Simulation summary

| Compound | Space group | Case | Functional | Remark | Result |
|---|---|---|---|---|---|
| WSi2 | I4/mmm | Ni on W's site at the stacking fault on (110), with a shift of 1/4[1-11] | DFT-r2SCAN | - | Bader charge of Ni at the site nearest the fault plane -0.23 e; distance between nickel and its closest atom, for Ni on the site nearest the fault plane 2.338 Å; Bader charge of Ni far from the fault -0.11 e; Ni nearest-neighbour distance far from the fault plane 2.573 Å; relaxation volume Ω_rel in the bulk-like region distant from the fault -2.2 Å3 |
| bare NiSi(010), in the setting Pnma, whose b is the shortest axis | - | surface Ni atom (bonded to 4 Si, and to Cl of the adsorbate; 0.2 Å above the adsorbate-free surface's top heavy atom) beside reacted SiH2Cl2 (split into ClH2Si (on Ni and Si) and Cl (on Si)), coverage 0.89 per nm² | r2SCAN on r2SCAN+rVV10 geometries | the thin slab distorts; the surface is metastable, as it has a lower form; other products may be lower | ground-state partial charge on Ni from Bader analysis -0.37 e; final-state Bader charge of Ni, including the core-hole charge 0.01 e |
| NiAl(110) (clean surface) | - | surface Ni atom (bonded to 6 Al and 4 Ni, and to O of the adsorbate; 0.2 Å below the adsorbate-free surface's top heavy atom) beside reacted N2O (split into N2 (on Ni) and O (on Al and Ni)), adsorption density 1.08 nm⁻² | r2SCAN on r2SCAN+rVV10 geometries | other products may be lower | ground-state partial charge on Ni from Bader analysis -1.14 e; final-state Bader charge of Ni, including the core-hole charge -0.50 e |
| tantalum metal | No. 229 | vacancy-mediated migration of nickel, replacing tantalum, with a tantalum-site vacancy as its partner | DFT-r2SCAN | - | net atomic charge of Ni from Bader analysis, lowest-energy state -1.05 e; magnetic moment of the nickel atom in the minimum-energy configuration 0.0 μB; relaxation volume in the lowest-energy state -15.4 Å3; minimum Ni-Ta distance in the ground state 2.80 Å |
| one Ni atom on free-standing monolayer 1H-WS2 with one S vacancy in the upper face | - | where it lands from below | r2SCAN+rVV10 | - | atoms-in-molecules (AIM) charge on Ni 0.39 e; μ_Ni (Hirshfeld) 0.00 μB; M_tot 0 μB; shortest nickel–sulfur distance 2.09 Å; shortest nickel–tungsten distance 2.50 Å |
| MoSi2 | I4/mmm | Ni on Si's site | DFT-r2SCAN | - | partial charge on nickel from Bader analysis -0.28 e; μ(Ni) 0.51 μB; V_rel -0.2 Å3; closest Ni-Si contact 2.45 Å; closest Ni-Mo contact 2.66 Å |
| single Ni atom on free-standing monolayer 1H-WSe2 with a single W vacancy | - | adsorbed state for incidence from below | r2SCAN+rVV10 | - | atoms-in-molecules (AIM) charge on Ni 0.39 e; μ_Ni (Hirshfeld) 0.00 μB; M_tot 0 μB; shortest nickel–selenium distance 2.32 Å; shortest nickel–tungsten distance 2.86 Å |
| lone Ni atom on unsupported monolayer 1H-MoS2 with one S vacancy on the upper face, under 6% in-plane biaxial tension | - | adsorbed state for incidence from below | r2SCAN+rVV10 | - | atoms-in-molecules (AIM) charge on Ni 0.26 e; μ_Ni (Hirshfeld) 0.08 μB; M_tot 2 μB; shortest nickel–sulfur distance 2.08 Å; shortest nickel–molybdenum distance 2.58 Å |
| one Ni atom on suspended graphene bearing a triple-vacancy defect | - | where the adatom comes to rest | r2SCAN+rVV10 | - | atoms-in-molecules (AIM) charge on Ni 0.68 e; μ_Ni (Hirshfeld) 0.00 μB; M_tot 0 μB; shortest nickel–carbon distance 1.78 Å |
| Rh | Fm-3m | Ni migration by the vacancy mechanism, on Rh's site, paired with a vacancy of Rh | DFT-r2SCAN | - | net atomic charge of Ni from Bader analysis, lowest-energy state 0.26 e; magnetic moment of the nickel atom in the minimum-energy configuration 0.83 μB; relaxation volume in the lowest-energy state -7.3 Å3; minimum Ni-Rh distance in the ground state 2.66 Å |
| dimolybdenum nitride | No. 141 | vacancy-mediated migration of nickel, replacing molybdenum, with a molybdenum-site vacancy as its partner | DFT-r2SCAN | - | Bader charge on Ni at the saddle point 0.18 e; magnetic moment of Ni at the transition state 0.27 μB; relaxation volume at the saddle point -2.0 Å3; shortest Ni-N interatomic distance at the saddle point 1.97 Å; shortest Ni-Mo interatomic distance at the saddle point 2.45 Å |
| single Ni atom on a pristine 2D InSe sheet, one monolayer thick and freestanding | - | where the adatom comes to rest | r2SCAN+rVV10 | - | atoms-in-molecules (AIM) charge on Ni 0.05 e; μ_Ni (Hirshfeld) 0.00 μB; M_tot 0 μB; shortest nickel–selenium distance 2.38 Å; shortest nickel–indium distance 2.57 Å |
| copper | No. 225 | vacancy-mediated migration of nickel, replacing copper, with a copper-site vacancy as its partner | DFT-r2SCAN | - | net atomic charge of Ni from Bader analysis, lowest-energy state -0.08 e; magnetic moment of the nickel atom in the minimum-energy configuration 0.0 μB; relaxation volume in the lowest-energy state -4.9 Å3; minimum Ni-Cu distance in the ground state 2.51 Å |
| gaseous bis(1-dimethylamino-2-methyl-2-propoxo)nickel (Ni(dmamp)2) | - | Ni atom (bonded to 2 O and 2 N), molecule in vacuo | r2SCAN on r2SCAN+rVV10 geometries | - | ground-state partial charge on Ni from Bader analysis 0.88 e; final-state Bader charge of Ni, including the core-hole charge 1.00 e |